Calculated properties

With MACE-MPA-0 (machine-learned potential), we obtain for NiRuF6 (P312) (-2% uniaxial strain along [1-100]) a ΔE vs. the undeformed cell of 1.286 meV per atom and a uniaxial stress (tension positive) of -1.720 GPa. With DFT (PBEsol), we obtain for RuAl2 (I4/mmm) (-2% uniaxial strain along [110]) a ΔE vs. the undeformed cell of 5.393 meV per atom and a uniaxial stress (tension positive) of -6.292 GPa. Calculations on Fe5PdNi6 (Cmmm) (-1.5% uniaxial strain along [100]) with MACE-MPA-0 (machine-learned potential) yield a ΔE vs. the undeformed cell of 1.020 meV per atom and a uniaxial stress (tension positive) of -1.805 GPa. Calculations on GaAl3SbAs3 (P3m1) (+2.4% biaxial strain in the (0001) plane, other dimensions held) with DFT (PBEsol) yield a ΔE vs. the undeformed cell of 13.00 meV per atom and an average in-plane normal stress (+ tensile, − compressive) of 3.432 GPa. Calculations on Hg2Mg3SSe4 (R3m) (+2.4% uniaxial strain along [0001]) with DFT (r2SCAN) yield a ΔE vs. the undeformed cell of 3.012 meV per atom and a uniaxial stress (tension positive) of 1.546 GPa. Calculations on Hf2SnS4Se2 (P3m1) (-0.75% biaxial strain in the (0001) plane) with SevenNet-l3i5+D3(BJ) (machine-learned potential) yield a ΔE vs. the undeformed cell of 1.189 meV per atom and an average in-plane normal stress (+ tensile, − compressive) of -1.125 GPa. Calculations on zinc(II) oxide (F-43m) (+3.38% shear strain between [110] and [001]) with PET-MAD-S 1.6 (machine-learned potential) yield a ΔE vs. the undeformed cell of 2.975 meV per atom and a tangential stress of 2.333 GPa. With rigid-ion Morse (force field), we obtain for ordered Sn0.25Si0.75O2 (Immm) (-1.5% uniaxial strain along [100]) a ΔE vs. the undeformed cell of 2.686 meV per atom and a uniaxial stress (tension positive) of -6.329 GPa. Calculations on KBrCl6 (C2/m) (+1.5% shear strain between [100] and [010]) with PET-MAD-S 1.6 (machine-learned potential) yield a ΔE vs. the undeformed cell of 0.078 meV per atom and a tangential stress of 0.048 GPa. Calculations on spinel ZnGa2O4 (Fd-3m) (-0.8% uniaxial strain along [001]) with DFT (r2SCAN) yield a ΔE vs. the undeformed cell of 0.341 meV per atom and a uniaxial stress (tension positive) of -1.237 GPa. Calculations on Ti2PtAl3 (Cmmm) (+3% shear strain between [100] and [010]) with PET-OMat-S (machine-learned potential) yield a ΔE vs. the undeformed cell of 4.025 meV per atom and a tangential stress of 2.763 GPa. With PBEsol+D3, we obtain for tellurium (P3_121) (+2.4% uniaxial strain along [0001], other dimensions held) (remark: doubtful: it relaxed to a cell whose proportions differ from the given one's by over 8%) a ΔE vs. the undeformed cell of 4.869 meV per atom and a uniaxial stress (tension positive) of 2.287 GPa.